Computed values

bare Ga2O3(010) in its β phase, ordered monolayer of the sulfonic acid C6H6O3S (R-SO3H → RSO3* + H*, R = phenyl, H* on a surface anion), 4.37 molecules/nm², 3 per cell by rev-vdW-DF2 (remark: this kind of calculation missed its lab check; such changes were mostly too negative) => work function shift ΔΦ on coating (vacuum-level step, excluding band bending) -1.80 eV
adsorbate-free NiAl(110), ordered monolayer of the carboxylic acid C3H6O2 (R-COOH → RCOO* + ½ H2, R = ethyl), 3.46 molecules/nm², 2 per cell by BEEF-vdW on rev-vdW-DF2 geometries (remark: this kind of calculation missed its lab check; such changes were mostly too negative) => ΔΦ -1.63 eV
bare (111)-oriented platinum surface, ordered monolayer of the carboxylic acid C12H25NO2 (R-COOH → RCOO* + ½ H2, R = 11-aminoundecyl), 5 molecules/nm², 1 per cell by r2SCAN+rVV10 on rev-vdW-DF2 geometries (remark: this kind of calculation missed its lab check; such changes were mostly too negative) => ΔΦ -2.31 eV
bare (111)-oriented iridium surface, ordered monolayer of the carboxylic acid C13H26O2 (R-COOH → RCOO* + ½ H2, R = dodecyl), 3.93 molecules/nm², 1 per cell by optB88-vdW on rev-vdW-DF2 geometries (remark: this kind of calculation missed its lab check; such changes were mostly too negative; noisy by about 0.05 eV) => ΔΦ -1.92 eV
bare rutile SnO2(110), ordered monolayer of the carboxylic acid C12H22O2 (R-COOH → RCOO* + H*, R = undec-10-enyl, H* on a surface anion), 2.33 molecules per nm², 1 per cell by rev-vdW-DF2 (remark: this kind of calculation missed its lab check; sensitive to the slab's thickness; such changes were mostly too negative) => work function shift ΔΦ on coating (vacuum-level step, excluding band bending) -1.93 eV
bare (111)-oriented gold surface, ordered monolayer of the phosphonic acid C11H25O4P (R-PO(OH)2 → RPO3H* + ½ H2, R = 11-hydroxyundecyl), 4.58 molecules/nm², 1 per cell by BEEF-vdW on rev-vdW-DF2 geometries (remark: this kind of calculation missed its lab check; such changes were mostly too negative; without the herringbone reconstruction) => ΔΦ -0.65 eV
bare (110)-oriented copper surface, ordered monolayer of the carboxylic acid C9H18O2 (R-COOH → RCOO* + ½ H2, R = octyl), 5.58 molecules/nm², 1 per cell by optB88-vdW on rev-vdW-DF2 geometries (remark: this kind of calculation missed its lab check; such changes were mostly too negative; noisy by about 0.05 eV; a thicker slab binds a little more weakly) => ΔΦ -0.08 eV
bare (111)-oriented nickel surface, ordered monolayer of the amine C4H11N (R-NH2 → RNH2*, R = butyl), 3.85 molecules/nm², 1 per cell by BEEF-vdW on rev-vdW-DF2 geometries (remark: this kind of calculation missed its lab check; such changes were mostly too negative) => ΔΦ -2.65 eV
bare TiN(100), ordered monolayer of the phosphonic acid C11H23O3P (R-PO(OH)2 → RPO3H* + ½ H2, R = undec-10-enyl), 4.48 molecules per nm², 2 per cell by BEEF-vdW on rev-vdW-DF2 geometries (remark: this kind of calculation missed its lab check; such changes were mostly too negative) => ΔΦ 0.83 eV
bare Rh(111), ordered monolayer of the sulfonic acid C4H10O3S (R-SO3H → RSO3* + ½ H2, R = butyl), 4.02 molecules per nm², 1 per cell by optB88-vdW on rev-vdW-DF2 geometries (remark: this kind of calculation missed its lab check; such changes were mostly too negative; noisy by about 0.05 eV) => ΔΦ -2.67 eV